r2SCAN+rVV10 predicts that the reaction O(surface) + 1/2 S2(g) → S(surface) + 1/2 O2(g) on initially clean amorphous InGaZnO<sub>4</sub> with 0.9 O atoms per nm² replaced by S (surface area of 1.16 nm² per cell) (remark: not checked against measurements; one patch of a glass that a learned potential made) has a mean reaction energy (from zero up to this coverage) of 0.22 eV.
transition-state theory on ωB97M-V//r2SCAN+rVV10 gives HfCl4 adsorbed on a full inhibitor layer of acetic acid (bound by AcOH + OH* → C2H3O2* + H2O; 3.4 per nm²), less one molecule per cell, on amorphous SiO2 with 4.1 OH per nm² (1.45 nm² cell) (remark: not checked against measurements; one patch of a glass that a learned potential made; the slab has a lower form; with estimated vibrations) a Arrhenius activation energy of molecular desorption (250 °C) of 1.34 eV, a log10 of the rate constant of molecular desorption in s⁻¹ (150 °C) of 1.7, a log10 of the rate constant of molecular desorption in s⁻¹ (250 °C) of 4.8 and a log10 of the rate constant of molecular desorption in s⁻¹ (350 °C) of 6.8.
rev-vdW-DF2 gives NH2 adsorbed on Ru(10-15) a shortest bond from adsorbate N to surface Ru of 2.10 Å and a N-H bond length within the adsorbate of 1.02 Å.
r2SCAN on r2SCAN+rVV10 geometries gives a surface Si atom (bonded to 3 Si, and to O and Ru of the adsorbate; 1.2 Å below the adsorbate-free surface's top heavy atom) beside reacted RuO4 (split into O2Ru (on Si) and 2 × O (on Si)) on (2×1)-reconstructed Si(100) surface with each dimer atom capped by one H (θ = 0.85 nm⁻²) (remark: other products may be lower) a Bader charge of Si (ground state) of 0.84 e and a Bader charge of Si (with the core hole, counting its charge) of -0.34 e.
transition-state theory on r2SCAN+rVV10 gives the reaction O-H* + Ru(EtCp)2 → O-Ru(EtCp)* + EtCpH (Ru(EtCp)2 = bis(ethylcyclopentadienyl)ruthenium) at a full inhibitor layer of trimethoxy(propyl)silane (bound by Si(nPr)(OMe)3 + H* → SiC5H13O2* + CH4O; 2.5 per nm²) on amorphous HfO2 with 6.7 OH per nm² (1.19 nm² cell, gas at 10 Pa) (remark: not checked against measurements; from a constrained structure, not a true saddle; one patch of a glass that a learned potential made; with estimated vibrations) a Arrhenius activation energy of the reaction from the adsorbed state (250 °C) of 4.62 eV, a log10 of the prefactor of the reaction from the adsorbed state in s⁻¹ (250 °C) of 12.5, a log10 of the rate constant of the reaction from the adsorbed state in s⁻¹ (250 °C) of -32.0 and a log10 of the reaction probability per collision (250 °C) of -44.2.